{"compound": "amorphous SiBCN with 8 at.% H (Si28B24N54C8H10 model)", "system": "reaction Si-N + H2 → Si-H + H-N of one molecule with one Si-N bond, one 1.82 Å bond, chosen for its low-lying saddle point, between the attacked Si (bonded to 4 N) and the leaving N (bonded to 1 B and 2 Si, at 78° and 136° to the bond)", "method": "r2SCAN on r2SCAN+rVV10 geometries", "remark": "the same calculation in r2SCAN+rVV10 missed its lab check on reaction energies; the glass is a bond-switching model; other bonds change too; this glass's gap and easiest reactions may be those of defects; the molecule splits at another bond first", "reaction energy (from the free gas and the empty glass, negative if favourable) [eV]": 0.44}
{"compound": "the gas-phase reaction PH2(tBu) → PH3 + Me2C=CH2", "method": "CCSD(T)//PBE0-D3(BJ)", "remark": "not checked against measurements", "activation enthalpy at 298 K (one step) [kJ/mol]": 274.1}
{"compound": "reaction Ni(PF3)4(g) + 1/2 Si2Cl6(g) + 3/2 H2(g) → NiSi(s) + 4 PF3(g) + 3 HCl(g)", "method": "r2SCAN+rVV10//rev-vdW-DF2", "remark": "this method missed its lab check, putting depositions too far uphill", "electronic reaction energy [eV]": 3.96, "reaction free energy with each gas at 1 bar (200 °C) [eV]": 0.73, "reaction free energy with each gas at 1 bar (300 °C) [eV]": 0.11, "reaction free energy with each gas at 1 bar (400 °C) [eV]": -0.49}
{"compound": "gas-phase reaction Si(nPr)Cl3 + H2O → Si(nPr)Cl2(OH) + HCl", "method": "transition-state theory on r2SCAN-D4//PBE0-D3(BJ)", "remark": "not checked against measurements; the barrier from the reactants' complex may be much higher", "log10 of the rate per molecule in s⁻¹ under 100 Pa of the co-reactant (200 °C)": -5.7, "log10 of the rate per molecule in s⁻¹ under 100 Pa of the co-reactant (300 °C)": -4.4, "log10 of the rate per molecule in s⁻¹ under 100 Pa of the co-reactant (400 °C)": -3.4}
{"compound": "reaction Ru(C6H6)(chd)* → Ru(cyclo[CH2CHCHCHCHCH])(C6H6)* + H* on Ru(0001) precovered with 3.8 NH per nm²", "system": "1.59 nm² cell, chd: 1,3-cyclohexadiene", "method": "rev-vdW-DF2", "remark": "this method missed its lab check on clean surfaces' barriers", "activation barrier from the adsorbed reactant [eV]": 1.18, "energy of the transition state less that on the clean surface, both relative to the gas [eV]": 0.55}
{"compound": "polar orthorhombic (Pca21) ZrO2 with Lu on 12.5% of the cation sites and compensating vacancies on 3.12% of the O sites", "system": "stress-free, one quasi-random Zr28Lu4O62 cell", "method": "DFT-HSE06", "remark": "not checked against measurements; the polar phase is strongly distorted", "mean optical permittivity": 4.53}
{"compound": "N1 Ti1", "space_group": "Fm-3m, no. 225", "system": "brittle cleavage parallel to the (210) crystallographic plane, interlayer spacing 0.95 Å at the cut, mixed Ti/N termination on both faces", "method": "DFT-r2SCAN", "remark": "r2SCAN probably overstates the clean faces' magnetism", "largest atomic magnetic moment (at a rigid opening of 1.9 Å) [μB]": 0.25, "largest atomic magnetic moment (at a rigid opening of 2.6 Å) [μB]": 0.27, "largest atomic magnetic moment (at a rigid opening of 3.6 Å) [μB]": 0.27, "largest atomic magnetic moment (rigidly separated, far apart) [μB]": 0.26}
{"compound": "Al1 Ir1", "space_group": "Pm-3m, no. 221", "system": "V_Ir–Cl complex", "method": "r2SCAN+rVV10 on rescaled r2SCAN geometries", "remark": "not checked against measurements; the real crystal is probably full of vacancies, unlike this ideal one; the small cell strains the interstitial, raising its energy", "log10 of the vacancies per host atom needed to trap half of the Cl (100 °C)": -65.2, "log10 of the vacancies per host atom needed to trap half of the Cl (400 °C)": -36.6, "log10 of the vacancies per host atom needed to trap half of the Cl (800 °C)": -23.3}
{"compound": "Si(100)-(2×1), with one NH2 and one H on each dimer, and every NH2 on the same side of the row", "system": "inhibitor layer of butanethiol (bound by BuSH + NH2* → C4H9S* + NH3), 1.18 nm² cell, 0.8 molecules per nm²", "method": "r2SCAN+rVV10", "remark": "this layer may not form", "fraction of the surface covered by the molecules' van der Waals spheres": 0.26, "diameter of the widest opening [Å]": 8.3, "mean height of the molecules' top atoms above the surface [Å]": 3.6}
{"compound": "Si0.5Ge0.5(100)-(2×1):H (one H bonded to each dimer atom)", "system": "band of the bend of SiH bonded to two Ge and Si (2 modes per cell) at the reacting site after the step Si-H* + Hf(NMe2)4 → Si-Hf(NMe2)3* + HNMe2, computational cell 1.2 nm² in area", "method": "DFT-PBEsol", "remark": "one random arrangement of the alloy; the product may have lower forms", "harmonic wavenumber (intensity-weighted mean) [cm-1]": 588}
{"compound": "gas-phase dissociative electron attachment e⁻ + GaCl2(NMe2) → GaCl2⁻ + NMe2", "method": "r2SCAN-D4//ωB97X-D3(BJ)", "remark": "not checked against measurements", "thermochemical threshold energy at 0 K [eV]": -0.05}
{"compound": "bare tungsten(110)", "system": "reaction HfCl4 → HfCl3* + Cl* at a full inhibitor layer of ethanethiol (bound by EtSH → C2H5S* + ½ H2; 6.1 per nm²), less one molecule per cell,, 1.48 nm² of surface per supercell", "method": "r2SCAN+rVV10", "remark": "not checked against measurements", "reaction energy (from the separated reactants to the adsorbed products) [eV]": -1.64}
{"compound": "a-InGaZnO4 (cooling rate 3 K/ps)", "system": "O atom (bonded to 1 In, 2 Ga and 1 Zn; 2.81 Å from the defect) at an O vacancy (charge 0; the missing O was bonded to 1 In, 1 Ga and 2 Zn; nearest metals In at 1.5 Å, Ga at 1.8 Å, Zn at 2.2 Å, Zn at 2.7 Å and Ga at 3.5 Å)", "method": "DFT-r2SCAN", "remark": "such values missed their lab check; a learned potential made the glass; includes a lasting rearrangement of the glass", "quadrupole coupling C_Q of ¹⁷O [MHz]": -2.98, "field-gradient asymmetry η": 0.11}
{"compound": "single niobium atom on free-standing graphene with a triple vacancy", "method": "HSE06+rVV10 on r2SCAN+rVV10 geometries", "remark": "not checked against measurements; leaving the opening costs more", "barrier to pass through the sheet from where it lands [eV]": 0.00}
{"compound": "gas-phase dissociation LaCl2(NMe2) → LaCl2 + NMe2", "method": "B2GP-PLYP-D3(BJ)//ωB97X-D3(BJ)", "remark": "not checked against measurements", "bond dissociation energy at 0 K [eV]": 3.72}
{"compound": "Si-Si bond cleavage in Si(OH)3-SiH3 (a cluster model of silicon) by HF in aqueous solution", "system": "associative attack at 1 molar etchant, with 3 more water molecules included explicitly", "method": "ωB97M-V/C-PCM//B3LYP-D4", "remark": "this method missed its lab check", "Gibbs energy barrier at 25 °C (largest rise from the reactants or any minimum reached first) [kJ/mol]": 79.7, "log10 of the Eyring rate per bond in s⁻¹ (25 °C, 1 mol/L of etchant)": -1.2}
{"compound": "gas-phase dissociative electron attachment e⁻ + Te(SiMe3)2 → Te(SiMe3) + SiMe3⁻", "method": "PBE0-D3(BJ)//ωB97X-D3(BJ)", "remark": "not checked against measurements", "thermochemical threshold energy at 0 K [eV]": 2.21}
{"compound": "β-Si3N4(0001) termination carrying 6.0 NH2 + 6.0 NH per nm²", "system": "C atom (in C5H13O2Si; bonded to 3 H and O; 3.2 Å above the adsorbate-free surface's top heavy atom) of the adsorbed product of the step N-H* + Si(nPr)(OMe)3 → N-Si(nPr)(OMe)2* + MeOH, 0.67 nm⁻² coverage", "method": "PBEsol ΔSCF on r2SCAN+rVV10 geometries", "remark": "not checked against measurements; the product may have lower forms", "core-level C 1s binding-energy shift (relative to C bonded to 3 H and O in gaseous Si(nPr)(OMe)3) [eV]": -1.13}
{"compound": "amorphous In-Ga-Zn oxide (In:Ga:Zn = 2:1:3)", "system": "Zn atom (bonded to 4 O; 3.89 Å from the defect) at interstitial H (charge +1; as a hydroxyl; nearest metals In at 2.3 Å, Zn at 2.5 Å, In at 2.6 Å, Zn at 3.0 Å and In at 3.1 Å)", "method": "DFT-r2SCAN", "remark": "such values missed their lab check; a learned potential made the glass", "quadrupole coupling C_Q of ⁶⁷Zn [MHz]": -23.8, "field-gradient asymmetry η": 0.67}
{"compound": "O vacancy with 2 added H atoms near the amorphous Al2O3/bixbyite In2O3(001) interface", "system": "located in bixbyite-type In2O3 at a distance of 0.0 Å from interface 1", "method": "DFT-r2SCAN", "remark": "one site in one model; not checked against measurements", "binding energy (positive if bound) relative to 2 separate atoms of interstitial H 7.3 Å into the bixbyite In2O3 (Fermi level at mid-gap of bixbyite In2O3) [eV]": -0.89, "binding energy (positive if bound) relative to 2 separate atoms of interstitial H 7.3 Å into the bixbyite In2O3 (Fermi level at the CBM of bixbyite In2O3) [eV]": 0.40}
{"compound": "tetragonal (P42/nmc) Hf0.5Zr0.5O2 with Al on 3.12% of the cation sites, Y on 3.12% of the cation sites and compensating vacancies on 1.56% of the O sites", "system": "stress-free, one quasi-random Hf15Zr15AlYO63 cell", "method": "DFT-PBEsol", "remark": "the same calculation in r2SCAN+rVV10 missed its lab check; the tetragonal cell is distorted, and is tetragonal only on average", "mean static permittivity (at fixed strain)": 40.5, "lowest principal static permittivity (at fixed strain)": 20.7, "middle principal static permittivity (at fixed strain)": 42.0, "highest principal static permittivity (at fixed strain)": 58.8}
{"compound": "the reaction SiHF3* → SiF3* + H* on Si/Ti-terminated Ti5Si3(0001)", "method": "r2SCAN+rVV10//rev-vdW-DF2", "remark": "the same calculation in rev-vdW-DF2 missed its lab check; run without spin, with rev-vdW-DF2's change with spin added; the program warned about an electronic state; the barrier may be too low, as DFT didn't follow the whole path; it probably has a faster way to split", "activation barrier from the adsorbed reactant [eV]": 0.43, "energy of the transition state relative to the gas-phase reactant [eV]": -1.67}
{"compound": "orthorhombic SrCeO3", "method": "HSE06 on r2SCAN+rVV10 geometries", "calculated band gap [eV]": 4.21}
{"compound": "substrate-free Hf0.5Zr0.5O2 film 5 cation layers thick, cut parallel to the (001) plane of the non-polar Pbcn crystal", "system": "pristine surface, alternating planes of hafnium and zirconium, indexed using lattice parameters 5.0, 5.7 and 5.2 Å", "method": "HSE06 on r2SCAN+rVV10 geometries", "remark": "not checked against measurements", "surface energy (mean of both faces) [J/m2]": 1.59, "energy relative to the bulk monoclinic (P21/c) phase [meV per cation]": 644.5, "energy of the crystal that it was cut from relative to the bulk monoclinic (P21/c) phase [meV per cation]": 84.5, "magnitude of the difference between its faces' vacuum levels [eV]": 0.00}